DFT results

trigonal Br2 Hg1 (space group P-3m1, no. 164) by r2SCAN with spin–orbit coupling → spin splitting of the valence band 0.00 meV, k-linear spin-splitting coefficient of the valence band 0.00 eV Å, spin splitting of the conduction band 0.00 meV, conduction-band spin-splitting coefficient α 0.00 eV Å
tetragonal Ag1 La2 Y1 (space group P4mm, no. 99) by r²SCAN → La 5d orbital occupancy per atom 2.3, centre of gravity of the occupied La 5d states with respect to the Fermi energy -0.99 eV, La 4f orbital occupancy per atom 0.1, centre of gravity of the occupied La 4f states with respect to the Fermi energy -0.68 eV, Y 4d orbital occupancy per atom 2.0, centre of gravity of the occupied Y 4d states with respect to the Fermi energy -1.23 eV
monoclinic Mg1 O10 P2 V2 (space group C2, no. 5) by r2SCAN+U → electric field gradient Vzz at Mg -0.85 ×10²¹ V/m², magnesium electric field gradient (EFG) asymmetry parameter 0.49, absolute value of the nuclear quadrupole coupling constant of magnesium 4.10 MHz, highest NQR transition frequency for Mg 1.18 MHz, electric field gradient Vzz at V 11.3 ×10²¹ V/m², vanadium electric field gradient (EFG) asymmetry parameter 0.14
Na4TlY3O8 (space group R-3m) by r²SCAN → electron effective mass m* 0.39 m_e